Computed values

We ran r2SCAN+rVV10 on trigonal W2MoTe2S4 in P3m1, trigonal and found that its molybdenum electric field gradient (Vzz) is -0.73 ×10²¹ V/m², its ηQ(Mo) is 0.00, its absolute value of the nuclear quadrupole coupling constant of molybdenum is 0.387 MHz and its maximum molybdenum nuclear quadrupole resonance (NQR) frequency is 0.116 MHz.

When monoclinic La3Au2O in C2/c, monoclinic is calculated with r2SCAN, the formation enthalpy is -1.53 eV per atom.